crystal & case & method & remark & result \\
\hline
α-cristobalite SiO₂(101) surface with 4.9 single silanol groups per nm² & F atom (bonded to Sn; one of 2 alike) of intact adsorbed SnF4, coverage 0.61 per nm² & r²SCAN ΔSCF on r²SCAN+rVV10 geometries & not checked against measurements & F 1s core-electron binding energy shift (ΔCEBE) relative to F bound to Sn in an isolated SnF₄ molecule -2.17 eV; initial-state F 1s chemical shift referenced to Sn-bonded F in the free SnF₄ molecule -1.53 eV; screening term in ΔEB(F 1s) relative to Sn-bound F in SnF₄(g) -0.64 eV \\
clean Si-Co-Si trilayer-terminated CoSi₂(111) & F atom (in CF; bonded to C) of reacted CF2 (split into CF (on Co and Si) and F (on Si)), coverage 0.91 per nm² & RPBE ΔSCF on r²SCAN+rVV10 geometries & not checked against measurements; other products may be lower & ΔBE(F 1s) vs. F bonded to C in CF₂(g) (adsorbate-free surface work function Φ added) -5.58 eV \\